DFT results

Calculations on a free-standing ZrO<sub>2</sub> slab (parent phase: polar orthorhombic Pca21, orientation: (101), cation layers: 8) (polar axis c, with 1 × (O replaced by NH) on each face per 37 Å² cell) with r2SCAN+rVV10 (remark: not checked against measurements; it may have no barrier to the lower form; only metastable) yield a spacing between cation layers 1 and 2 (counted from the polarization's positive face) of 1.381 Å, a spacing between cation layers 2 and 3 (counted from the polarization's positive face) of 2.041 Å, a spacing between cation layers 3 and 4 (counted from the polarization's positive face) of 1.756 Å, a spacing between cation layers 4 and 5 (counted from the polarization's positive face) of 1.857 Å, a spacing between cation layers 5 and 6 (counted from the polarization's positive face) of 1.860 Å and a spacing between cation layers 6 and 7 (counted from the polarization's positive face) of 1.942 Å.

Calculations on a free-standing (010) film of 2 cation layers cut from polar orthorhombic (Pca21) Hf0.5Zr0.5O2 (polar axis c, Hf and Zr in alternate planes, with 2 H2O taken up on each face per 27 Å² cell) with r2SCAN+rVV10 (remark: not checked against measurements) yield a spacing between cation layers 1 and 2 (counted from the surface, mean of both faces) of 2.314 Å.

Calculations on an M-phase (P21/c) HfO<sub>2</sub> (-101) film with 4 layers of metal ions and vacuum on both sides (bare) with r2SCAN+rVV10 (remark: not checked against measurements; the film left that phase as it relaxed, and what it became depends on the search) yield a spacing between cation layers 1 and 2 (counted from the surface, mean of both faces) of 1.777 Å and a spacing between cation layers 2 and 3 (counted from the surface, mean of both faces) of 1.647 Å.